Simulation summary

| Formula | System | Theory | Remark | Result |
|---|---|---|---|---|
| α-cristobalite SiO2(101) with a surface Si-H density of 4.9 nm⁻² | etch step (*O)3SiH + HF(g) + H2O(g) → (*O)2SiHF + *OH + H2O(g) (HF breaking the Si-O back bond, with H2O as the proton's relay), simulation box with 1.63 nm² in-plane area | RPBE//r²SCAN+rVV10 | not checked against measurements; a better way to the gas may need less | energy required to desorb the volatile reaction product 0.14 eV |
| (-111) surface of monoclinic HfO2, hydroxylated with 2.3 terminal and 2.3 bridging OH per nm² | reaction O-H* + SiH(NMe2)3 → O-SiH(NMe2)2* + HNMe2 (first ligand exchange), simulation box cross-sectional area: 1.31 nm2 | r²SCAN+rVV10 | not checked against measurements; includes a rearrangement after desorption; other bonds change too; the by-product is still bonded | energy change on desorption of the product molecule (adsorbed → gas) -0.11 eV |
| (100) surface of Si0.5Ge0.5 whose dimers each carry OH on silicon and H on germanium, on alternate sides of the row | etch step (*Ge)2(*GeH)Si(OH) + HF(g) + H2O(g) → (*Ge)(*GeH)SiF(OH) + *GeH + H2O(g) (HF breaking the Si-Ge back bond, with H2O as the proton's relay), site: Si, initial bonds: O 1.66 Å, Ge 2.39 Å, Ge 2.39 Å, Ge 2.46 Å, bond broken: 2.39 Å, cell area: 1.22 nm² | rev-vdW-DF2//r²SCAN+rVV10 | not checked against measurements; a better way to the gas may need less; one random arrangement of the alloy | energy required to desorb the volatile reaction product 0.55 eV |
| β-Si3N4(0001) with 6.0 OH and 6.0 NH per nm² | etch step (*N)SiF3 + HF(g) → *NH + SiF4(g) (HF breaking the last Si-N back bond, with a neighbouring group of the surface as the proton's relay; once the site has reacted with 2 HF), 1.50 nm² cell | HSE06-D3(BJ)//r²SCAN+rVV10 with a CCSD(T) cluster correction | not checked against measurements; a better way to the gas may need less; the surface is metastable, as it has a lower form | energy required to desorb the volatile reaction product 0.37 eV |
| La2O3 (0001) (hexagonal, hydroxylated, 10.0 OH/nm²) | reaction O-H* + O-AlMeCl* → (O)2AlCl* + CH4 (later ligand exchange; following O-H* + AlMe2Cl → O-AlMeCl* + CH4; the grafted Al is bonded to one O and one OH of the surface), slab model with a 1.20 nm² lateral cell | RPBE//r²SCAN+rVV10 | not checked against measurements; includes a rearrangement after desorption | energy needed to release the adsorbed product into the gas phase -0.74 eV |
| slab of Si(111) in which every first-layer atom is bonded to one OH | etch step (*Si)3Si(OH) + HF(g) + HF(g) → (*Si)2SiF(OH) + *SiH + HF(g) (HF breaking the Si-Si back bond, with a second HF as the proton's relay), simulation box with 1.15 nm² in-plane area | HSE06-D3(BJ)//r²SCAN+rVV10 with a CCSD(T) cluster correction | not checked against measurements; a better way to the gas may need less | energy required to desorb the volatile reaction product 0.40 eV |
| clean (110) surface of GaP | etch step *Ga + *PH2 + HCl(g) → *Ga-Cl + PH3(g) (HCl turning PH2 into PH3; once the site has reacted with 2 HCl), periodic surface cell, 1.25 nm² in area | rev-vdW-DF2//r²SCAN+rVV10 | not checked against measurements; a better way to the gas may need less | energy of the desorbed gaseous product relative to its adsorbed state 0.83 eV |